[r2SCAN molecular dynamics] HF/Ge(100) at a coverage of 3.1 HF per nm² (starting from the clean p(2×2) buckled-dimer surface), recoil ejection of GeF from the surface, T = 0 K, supercell area 1.28 nm², one trajectory following a 6.811 eV outward normal recoil of the whole GeF species, with its Ge atom 1.66 Å deeper than the topmost atom and 3 Ge–Ge bonds to the surface: largest substrate-atom displacement u_max at the instant the emitted GeF gets clear = 1.31 Å
[r2SCAN molecular dynamics] Si₀.₅Ge₀.₅(100)-(2×1):H, one H per dimer atom, with an Cl areal density of 1.6 nm⁻² replacing H, recoil ejection of SiCl from the surface, SiCl with 3 Si-Ge bonds to the surface given 8.05 eV of translational energy straight out along the normal, its Si starting 1.94 Å under the highest atom, single run in a 1.22 nm² cell at 0 K: largest substrate-atom displacement u_max at the instant the emitted SiCl gets clear = 1.12 Å
[r2SCAN molecular dynamics] (0001) surface of ruthenium, initially bare, with 5.3 chlorine atoms added per square nanometer, recoil ejection of RuCl from the surface, kick along the outward normal to the group fragment of 1 Ru and 1 Cl as a whole with ligands that it shared with its neighbours, which has 9 Ru-Ru and 2 Cl-Ru bonds to the surface and whose Ru lies 1.96 Å below the highest atom, 0.76 nm² cell at 0 K, one trajectory after a recoil of 9.321 eV: largest displacement in the slab (as the fragment of 1 Ru and 1 Cl comes clear) = 0.40 Å
[r2SCAN molecular dynamics] chlorinated m-HfO₂(-111) with 2.3 on-top Cl and 6.9 bridge-site Cl per nm², recoil ejection of HfCl3 from the surface, HfCl₃ (bridging ligands included) given a 17.21 eV kick normal to and out of the surface, 4 Hf-O and 5 Cl-Hf bonds to the surface, Hf lying 2.16 Å below the top atom, 1.31 nm² lateral cell, 0 K, one MD run (remark: may be off, as the trajectory didn't conserve energy well): largest substrate-atom displacement u_max at the instant the emitted HfCl₃ gets clear = 2.38 Å